At the PET-MAD-S 1.6 (machine-learned potential) level, Al5As3Sb2 (space group Imm2) (remark: without LO-TO splitting) shows a highest-frequency Γ mode without LO–TO splitting of 356 cm-1.
According to DFT (LDA), SrPdAs (space group P6_3/mmc, No. 194) has a volume per atom of 22.4 Å³ per atom.
At the HISS level, In2Al5As4Bi3 (space group R3m, No. 160) (-1.6% uniaxial strain parallel to [1-100]) shows a strain energy of 2.082 meV atom⁻¹ and a uniaxial stress (+ tensile, − compressive) of -1.455 GPa.
At the MACE-MPA-0 (machine-learned potential) level, CsRbPdH4 (space group P-4n2, No. 118) shows a compression modulus of 16 GPa.
According to r2SCAN+D3(BJ)+SOC, Cd3In2GaSb3S3 (space group Cm) (remark: doubtful: it includes the strain energy of another functional's geometry) has an E_f of -0.48 eV per atom.
At the r2SCAN+D3(BJ) level, Nb5Ag (space group Cmmm, No. 65) (+3% uniaxial strain parallel to [100]) shows a volume per atom of 17.7 Å³ per atom.
At the SevenNet-l3i5+D3(BJ) (machine-learned potential) level, Hg3GeSe4 (space group C2, No. 5) shows a volume per atom of 26.8 Å³ per atom.
At the hybrid DFT (HSE06) level, MgAl2TiO6 (space group R-3, No. 148) (remark: doubtful) shows a direction-averaged hole mass mh (harmonic mean) of 1.102 m0.
According to PET-MAD-S 1.6 (machine-learned potential), ordered ZnS0.75Se0.25 (space group I4/mmm, No. 139) has an E_f of -0.66 eV per atom.
At the hybrid DFT (HSE06) level, ZnGaAsS (space group R3m, No. 160) (with the lattice vectors of CdGaAsS) shows a computed minimum vertical band gap of 1.193 eV.
At the r2SCAN+D3(BJ) level, beta-beryllium oxide (+1.5% uniaxial strain parallel to [100]) (remark: without LO-TO splitting) shows a highest-frequency Γ mode without LO–TO splitting of 1000 cm-1. Experimentally, unstrained BeO (bromellite, P63mc) has a highest zone-centre phonon of 1097 cm⁻¹ (Raman).
According to hybrid DFT (HSE06), TeSeO6 (space group R-3, No. 148) (+2.4% uniaxial deformation along [0001], cell otherwise fixed) has a computed band gap Eg of 2.29 eV.
At the r2SCAN+D3(BJ) level, RbKZnO2 (space group I4mm, No. 107) shows an E_f of -1.44 eV per atom.
According to SevenNet-0 (machine-learned potential), BaSrCdB2O6 (space group Cm, No. 8) has a volume per atom of 13.6 Å³ per atom.
According to PET-MAD-S 1.6 (machine-learned potential), LaAg2Ga2 (space group I4/mmm) has a polycrystalline shear modulus in the Voigt-Reuss-Hill approximation of 30.56 GPa, an isotropic Young's modulus in the Voigt–Reuss–Hill (VRH) scheme of 81.56 GPa, a stiffness matrix element C11 of 120.6 GPa, a stiffness matrix element C12 of 60.99 GPa, a stiffness matrix element C13 of 69.92 GPa and a stiffness matrix element C33 of 98.52 GPa.
According to DFT (r2SCAN), Ca4SnTe5 (space group I4/mmm, No. 139) (remark: without LO-TO splitting) has a highest-frequency Γ mode without LO–TO splitting of 186 cm-1.
According to DFT (LDA), Ba3Sn2PbO9 (space group P-3m1) (remark: doubtful: it includes the strain energy of another functional's geometry) has an E_f of -2.46 eV per atom.
According to MACE-MPA-0 (machine-learned potential), TiPtAg (space group P4/nmm, No. 129) has a volume per atom of 16.6 Å³ per atom.
According to PBEsol+SOC, BaMnNiAs2 (space group F222, No. 22) has an electronic DOS in a window of about ±0.4 eV centered on the Fermi energy of 0.719 states/eV per atom, a largest local spin magnetic moment μ_spin of 2.877 μB and a maximum absolute site-resolved orbital moment m_orb of 0.018 μB.
At the DFT-PBEsol level, Na2ZnSiS4 (space group I-4, No. 82) (with the lattice vectors of Na2ZnSiSe4) (remark: without LO-TO splitting) shows a highest-frequency Γ mode without LO–TO splitting of 463 cm-1.
According to DFT-PBEsol, SnGe2SiSe8 (space group P-4, No. 81) has an average electron effective mass of 0.78 m0.
According to DFT (r2SCAN), In2PbI5Cl (space group P1) has a polycrystalline transverse sound velocity of 0.872 km s⁻¹ and an elastic Debye temperature θD of 84.50 K.
According to PET-OMAD-S (machine-learned potential), LaAgPb (space group P63mc) (remark: without LO-TO splitting) has a highest-frequency Γ mode without LO–TO splitting of 131 cm-1.
At the DFT-PBEsol level, AlVO4 (space group P2/c) shows a mean distance between the aluminum site and the 6 closest atoms of 1.911 Å.